Calculated properties

AgCsICl (Cmc2_1)
functional: r2SCAN
enthalpy of formation: -1.25 eV per atom

cuprous iodide-V
functional: r2SCAN+rVV10
mass density: 6.06 g/cm^3
energy relative to competing phases: 27 meV per atom
cohesive energy: 2.96 eV per atom
experiment: CuI (F-43m): cohesive energy = 2.65 eV per atom; CuI (marshite, F-43m): density = 5.71 g/cm³ (X-ray density from cell)